Calculated properties

Q: What does MACE-MPA-0 (machine-learned potential) give for Zr3MoRu2Si3 in Amm2, orthorhombic?
A: The shear modulus (Hill average) is 92.44 GPa, the Young's modulus (Hill average) is 239.4 GPa, the Poisson's ratio (Hill average) is 0.295, the longitudinal speed of sound in a polycrystal is 6.540 km/s, the transverse speed of sound in a polycrystal is 3.527 km/s and the elastic Debye temperature is 462.4 K.

Task: estimate the PET-OMat-S (machine-learned potential) result for VRuTe3 in R-3.
Answer: elastic constant C44 51.08 GPa, highest zone-centre vibration of the computed cell 206.0 cm⁻¹, Poisson's ratio (Hill average) 0.294, longitudinal speed of sound in a polycrystal 3.666 km/s, transverse speed of sound in a polycrystal 1.982 km/s and elastic Debye temperature 230.1 K

Q: What does r2SCAN meta-GGA give for a neutral O vacancy (V_O) (3-fold site) in BaNiSe2O8 in R-3, rhombohedral (36 atoms/cell)?
A: The theoretical widest gap near the Fermi level is 2.122 eV and the theoretical gap between filled and empty levels is 2.122 eV.

Task: estimate the r2SCAN meta-GGA result for a TaNb2Al9(100) slab in C2/m, monoclinic (thickness t = 8.5 Å).
Answer: theoretical band gap 0.00 eV

Q: What does DFT (PBEsol) give for a Bi atom occupying a Mn lattice site (Bi_Mn) in MnFe2Al in I4/mmm, tetragonal (1/8 substitution)?
A: The net spin moment of the cell is 2.007 μB and the largest spin moment on one atom is 2.214 μB.

Task: estimate the DFT (PBEsol) result for neutral antisite Mn on the As sublattice (Mn_As) (next to 3 Mn and 6 Nb) in NbMnAs in P-62m, hexagonal (27 atoms/cell) (remark: not the ground state).
Answer: density of states within about 0.4 eV of the Fermi level 0.869 states/eV per atom, spin polarisation near the Fermi level 1.79 %, net spin moment of the cell 11.16 μB and largest spin moment on one atom 1.435 μB

Task: estimate the r2SCAN meta-GGA result for a MgPb2SnSe4(010) slab in C2/m, monoclinic (thickness t = 8.3 Å).
Answer: electron affinity 3.28 eV

Q: What does r2SCAN meta-GGA give for Sc8BiSbTe6 in Immm, orthorhombic?
A: The density of states within about 0.4 eV of the Fermi level is 0.671 states/eV per atom and the energy of mixing from Sc4SbTe3 and Sc4BiTe3 in the Cmmm structure is 0.092 meV/atom.

Q: What does MS0 give for YS2 in P-1, triclinic?
A: The volume is 23.2 Å³/atom.

Q: What does SOGGA11-X give for a neutral Ba vacancy (site 2 of 2) in Ba3HfFe2O9 in P-3m1 (30-atom cell)?
A: The theoretical widest gap near the Fermi level is 2.199 eV, the theoretical gap between filled and empty levels is 2.199 eV, the net spin moment of the cell is 14 μB and the largest spin moment on one atom is 3.808 μB.

Task: estimate the HSE06 hybrid DFT result for spinel MgGa2O4 in Fd-3m, cubic.
Answer: energy of formation -2.27 eV/atom

Task: estimate the r²SCAN+D4 result for a CdInPSe(11-20) slab in R3m, rhombohedral (thickness t = 4.2 Å).
Answer: theoretical smallest direct gap 2.250 eV

Q: What does DFT-LDA give for a RbSiH3(010) slab in P2_1/m, monoclinic (thickness t = 13.4 Å)?
A: The ionization energy is 4.06 eV.

Q: What does r²SCAN+SOC give for an Ir3CuZn4(100) slab in I4/mmm, tetragonal (thickness t = 6.3 Å) (remark: doubtful: it includes the strain energy of another functional's geometry)?
A: The surface energy is 1.81 J/m2.

Q: What does MS1 give for Mg2NbN3 in C2/c, monoclinic?
A: The volume is 12.3 Å³/atom.

Q: What does HSE06 hybrid DFT give for Sc2ZnO4 in Fd-3m, cubic?
A: The lattice constant a is 8.734 Å.